DFT results

C<sub>4</sub>H<sub>3</sub>Cl<sub>2</sub>NS [#14] was studied in RS-DDH, where its calculated bandgap energy equals 5.8 eV.
Ba2IrO4 [I4/mmm] was studied in rev-vdW-DF2, where its D(E) averaged from about 0.2 eV below to about 0.2 eV above E<sub>F</sub> equals 0.550 states/eV per atom.
Within PBEsol+DMFT, Co5 Ir1 Ni4 [#156] (at 7.5 GPa) is found to have a long-time d-shell moment in the paramagnet (maximum over sites) of 0.772 μ_B, a largest instantaneous d-electron local moment of 1.620 μ_B and a quasiparticle mass renormalisation of 1.999.
O5 Sc2 Sr2 [#123] (-2.25% biaxial strain in the (100) plane, other dimensions held) was studied in mBJ, where its calculated E<sub>g</sub> (direct) equals 4.160 eV.
Br12 K4 Pb3 Sn1 [#87] was studied in DFT-PBEsol, where its electron band mass equals 0.20 mₑ.
Ga1 In1 N2 Ti6 [#123] was studied in PET-OMAD-S (machine-learned potential), where its lowest zone-center optical phonon frequency (negative if imaginary) equals 120.2 cm^-1.
O1 Pu1 [#166] was studied in rVV10+U, where its net magnetization equals 0.0 μ_B/atom.
Cl6 Pt1 Ra1 [#166] was studied in BEEF-vdW (remark: without LO-TO splitting), where its highest-frequency Γ mode without LO–TO splitting equals 314 cm^-1.
Within EAM (force field), Al2 Co1 Fe1 [#123] is found to have a Voigt–Reuss–Hill shear modulus of 38.65 GPa, a Hill-averaged Young's modulus of 104.6 GPa, an elastic tensor component C<sub>11</sub> of 141.7 GPa, an elastic tensor component C<sub>12</sub> of 109.5 GPa, an elastic tensor component C<sub>13</sub> of 108.7 GPa and an elastic tensor component C<sub>33</sub> of 136.5 GPa.
Fe3B [Pnma] was studied in MACE-MPA-0 (machine-learned potential), where its mean atomic volume equals 10 Å^3/atom.
Within DFT-r2SCAN, Al1 Co1 Ni5 [#107] (on the lattice of CoCu5Al) is found to have a net magnetization of 0.7 μ_B/atom.
Within rev-vdW-DF2, S3 Se3 Sn2 Ta1 [#156] is found to have a mean atomic volume of 23 Å^3/atom.
Al6 Co2 Ir1 Rh2 Ru1 [#25] (Pmm2 order with 33% unlike pairs) was studied in DFT-PBEsol, where its calculated bandgap energy equals 0.0 eV.
uranium(V,VI) oxide [#65] (started as C222) was studied in HSE12s (remark: doubtful: it includes the strain energy of another functional's geometry), where its total energy with respect to the Cmmm structure equals 0.02 meV atom⁻¹.
KYCoCl6 [P312] was studied in PBEsol+SOC, where its largest local spin magnetic moment μ<sub>spin</sub> equals 2.465 μ_B and its largest orbital moment magnitude on any atom equals 1.025 μ_B.
Within PBEsol+DMFT, Ca2 Fe1 Mo1 O6 [#87] (on the lattice of Sr2FeMoO6) is found to have a long-time d-shell moment in the paramagnet (maximum over sites) of 4.720 μ_B and a largest instantaneous d-electron local moment of 4.748 μ_B.
Al3 In3 Rh2 [#26] (at 6 GPa) was studied in PET-OMat-S (machine-learned potential), where its mean atomic volume equals 18 Å^3/atom.
gold trichloride [#14] (-1.5% uniaxial strain along [100]) was studied in PET-MAD-S 1.6+D3(BJ) (machine-learned potential), where its ΔE vs. the undeformed cell equals 0.492 meV atom⁻¹ and its longitudinal stress in uniaxial tension (+) or compression (−) equals -0.450 GPa.
Sc1 Se3 Si1 [#148] (+3% biaxial strain in the (0001) plane) was studied in r2SCAN+D3(BJ), where its mean atomic volume equals 25 Å^3/atom.
Ge2 Si1 Sn2 [#160] was studied in DFT-r2SCAN, where its mean atomic volume equals 27 Å^3/atom.
Within PBEsol+SOC, Cu2 Mn1 Sc1 [#123] is found to have a net magnetization of 0.5 μ_B/atom.
stannite Cu<sub>2</sub>CdSnTe<sub>4</sub> was studied in r2SCAN0, where its calculated E<sub>g</sub> (direct) equals 1.430 eV.
Within DFT-r2SCAN, K1 Np2 Se6 [#71] is found to have a calculated bandgap energy of 0.0 eV.
Within DFT-HSE06, Ta6AlGaP [P-6] (on the lattice of Zr6AlGaP) is found to have a D(E) averaged from about 0.2 eV below to about 0.2 eV above E<sub>F</sub> of 0.455 states/eV per atom.